| Crystal | Symmetry | System | Functional | Remark | Result |
|---|---|---|---|---|---|
| Pca2₁ HfO2 with 12.5% Ce on the cation sites | - | (001) film, -2% biaxial strain, Hf28Ce4O64 SQS cell, homogeneous polarization switching with polar and spacer layers interchanged | DFT (PBEsol) | not checked against measurements | switching barrier 51.7 meV per formula unit; energy of the reversed state relative to the start, with the dopants left in place 7.5 meV per formula unit; spontaneous polarization (half the charge switched along c) 53.6 μC/cm² |
| P42/nmc-phase Hf0.5Zr0.5O2 whose cation sites are 6.25% Ca and whose O sites are 3.12% vacant, the vacancies compensating the dopant | - | epitaxially strained to the (001) plane of the polar phase at +2% biaxial strain, in its own lowest-energy orientation, single Hf15Zr15Ca2O62 SQS | r²SCAN+rVV10 | the tetragonal cell is distorted, and is tetragonal only on average | mean bond length of Ca 2.373 Å |
| vacancy-compensated Sc-doped Pca2₁ HfO2, Sc on 12.5% of cation sites and vacancies on 3.12% of O sites | - | (111) film with ε_xx = ε_yy = -2% in the film plane, one Hf28Sc4O62 SQS supercell, homogeneous reversal via space group Pbcm, O atoms traversing the cation planes | HSE06 on r²SCAN+rVV10 geometries | includes an atom's hop to another site | calculated band gap (at the transition state) 4.99 eV |
| BN | F-43m | mode I cleavage on (100), interlayer spacing 0.90 Å at the cut, B termination on one face and N on the other | HSE06 on r²SCAN geometries | not checked against measurements; may depend on the slab's thickness | relaxed work of separation (both faces together, in the 1×1 cell) 19.21 J/m² |
| amorphous indium gallium zinc oxide with an atomic ratio of In:Ga:Zn = 1:4:1 | - | Ga atom (neighbours O at 1.89, 1.94, 2.04 and 2.06 Å; H at 1.59 Å; nearest metal Ga at 3.06 Å; 1.59 Å from the defect) at an O vacancy holding one H (charge +1; as H on metal; the missing O was bonded to 1 In and 2 Ga; nearest metals Ga at 2.0 Å, In at 2.1 Å, Ga at 2.2 Å, Ga at 3.1 Å and In at 3.6 Å) | LAK on r²SCAN geometries | such values missed their lab check; a learned potential made the glass | quadrupole coupling C_Q of ⁷¹Ga -23.4 MHz; field-gradient asymmetry η 0.89 |
| NiCl2(10-14) with one added NiCl2 unit | - | reaction NiH* + Cl* + H2(g) → NiH2* + HCl(g) at the added Ni atom (originally bonded to 4 Cl), 1.44 nm² surface cell | r²SCAN+rVV10 | not checked against measurements; a state may be metastable; another spin state is close in energy | reaction energy of the ligand's uptake 0.86 eV |
| β-Si3N4(0001) with 6.0 NH2 and 6.0 NH per nm² | - | band of the antisymmetric N-H stretch of hydrogen-bonded NH2 bonded to Ru and Si (one mode per cell) at the reacting site after the step Ru(dmbd)(CO)3 → Ru(dmbd)(CO)2* + CO (dmbd = 2,3-dimethylbutadiene), 1.5 nm² cell | DFT (PBEsol) | such values missed their lab check in r2SCAN+rVV10; the product may have lower forms | harmonic wavenumber 3384 cm-1 |
| aqueous cleavage of the Si-H bond of Si(OH)-H on an edge of a ten-atom cage cut from silicon and capped with H, as on a (100) face (a cluster model of silicon) by F⁻ with NH4⁺ | - | microsolvated by 3 additional H2O, c(preassociated etchant) = 1 mol/L, associative path | ωB97M-V/SMD//B3LYP-D4 | this method missed its lab check | electronic energy of the reactant complex relative to the separated reactants -46.9 kJ/mol; electronic energy of the intermediate relative to the separated reactants (adduct) -37.8 kJ/mol; electronic energy of the second transition state relative to the separated reactants (Si-H breaks and H transfer) 23.4 kJ/mol; electronic energy of the product complex relative to the separated reactants -91.6 kJ/mol |
| reaction Sc(Me-amd)Cp2* → ScCp2* + Me-amd* on Al/Sc-terminated Al3Sc(111) precovered with 2.0 (Cp) per nm² | - | 2.03 nm² cell, Me-amd: N,N'-dimethylacetamidinate | harmonic transition-state theory on RPBE//rev-vdW-DF2 | the barrier may be too high, as the path starts above the reactants' lowest state; the layer rearranges into a higher form than its reference, and a lower one may exist; DFT didn't follow the whole path; may be too fast, as any rise to the separated fragments isn't counted | log10 of the reaction probability per collision from the gas (300 °C, if the layer doesn't block it) -42.7 |
| NbSi2 | P6_222 | P on Si's site near Si on Nb's site | r2SCAN meta-GGA | not checked against measurements | formation energy relative to that of off-center P on Nb's site -0.14 eV |
| amorphous gallium-zinc oxide (1:5 Ga:Zn) | - | Zn atom (with a share of the trapped electrons; neighbours O at 1.95, 2.10 and 2.12 Å; nearest metal Zn at 2.51 Å; 2.79 Å from the defect) at interstitial H (charge -1; as a hydroxyl; nearest metals Zn at 2.4 Å, Zn at 2.4 Å, Zn at 2.5 Å, Ga at 2.6 Å and Zn at 2.8 Å) | r2SCAN meta-GGA | a learned potential made the glass; metals trap two of the electrons, and in HSE06 such forms are almost never as stable as charge +1 | gain of s electrons in the atom's sphere (relative to the same atom without the defect) 0.06 |
| aqueous reaction HF + H16Ge10 (SMILES [GeH2]1[GeH]2[GeH2][GeH]3[GeH2][GeH]1[GeH2][GeH]([GeH2]2)[GeH2]3) → H17FGe10 (SMILES [F][GeH]1[GeH2][GeH]2[GeH2][GeH]([GeH3])[GeH2][GeH]([GeH2]1)[GeH2]2) | - | 1 molar in pure water, molecules treated as undissociated, explicit solvent omitted | r²SCAN-D4/SMD//B3LYP-D4 | checked against only a few measurements; the continuum hydrates HF too weakly | Gibbs energy of reaction at 25 °C 14.9 kJ/mol |